* CdSbAs (space group I212121): HSE06 computed least direct gap 1.29 eV
* PbCuScS3 (space group #63), temperature: 900, bands: hse06, carriers: electrons, doping: 19: AMSET without the carriers' screening of phonons (r2SCAN's bands fitted to HSE06's, with spin-orbit coupling) Seebeck coefficient with 10¹⁹ electrons per cm³ at 900 K by AMSET -536 μV/K, peak power factor with electrons at 900 K by AMSET 6.0 μW/(cm K²), peak power factor with electrons at 900 K by AMSET along the best axis 9.1 μW/(cm K²), ratio of the best axis's peak power factor with electrons at 900 K by AMSET to the worst axis's at that doping 2.9, peak figure of merit with electrons at 900 K for an assumed lattice 0.45
* Ba4InO (space group #63): r2SCAN transmittance of daylight through a film 10 nm thick 43 %, plasmonic quality −ε1/ε2 at 633 nm 0.08, reflectance at 633 nm 45 %, contrast of the reflectance between polarisations at 633 nm 3 points, mean ε2 of the transitions between bands from 800 to 2500 nm 22.1, mean absorption of a small sphere in water from 700 to 1350 nm 7.5 μm² per μm³
* Ba2AuP (space group #225): r2SCAN volume 31 Å³/atom
* Rb16Th8Se25 (space group #1): the Bethe-Salpeter equation (on r2SCAN's bands) binding energy of the lowest singlet exciton by the Bethe-Salpeter equation 0.979 eV, separation of the lowest singlet from the first that isn't dark 0.000 meV, height of the lowest singlet exciton above the lowest triplet 382.4 meV
* cubic gallium(III) arsenide: HSE06 computed least direct gap 1.28 eV, density 5.24 g/cm³; vs measured: band gap = 1.43 eV (sphalerite, at Γ), density = 5.32 g/cm³ (zincblende, 300 K)
* ordered LiIn0.125Ga0.875Te2 (space group #1): r2SCAN+rVV10 shear modulus 14 GPa, Young's modulus 36 GPa
* barium sulfite (space group #160): r2SCAN density 4.28 g/cm³, energy above competing phases 182 meV/atom, cohesive energy 4.97 eV/atom; vs measured: BaSO3 (monoclinic, P21/m): density = 4.44 g/cm³ (298 K)
* Cs3AsTe4 (space group #62): HSE06 computed least direct gap 1.13 eV
* ZrSn2O6 (space group Cmmm), temperature: 300: Boltzmann equation in the hybrid HSE06 mean lattice thermal conductivity in HSE06 at 300 K 26.4 W/(m K), lattice thermal conductivity in its worst direction at 300 K by the Boltzmann equation in HSE06 21.04 W/(m K), ratio of the best direction's lattice thermal conductivity to the worst's at 300 K by the Boltzmann equation in HSE06 1.71, mean width of the phonons, as a share of their frequency, at 300 K by the Boltzmann equation in HSE06 1.10 %, share of the lattice thermal conductivity that is tunnelling between modes at 300 K by the Boltzmann equation in HSE06 3.00 %
* ZnAl3ZrN5 (space group P63mc): r2SCAN net magnetic moment 0.0 μB/atom
* InAl2F7 (space group #26): an optimally tuned hybrid (PBE-based) tuned share of exact exchange at short range 49.7 %, spread of the Wannier function that it's tuned on 4.77 Å²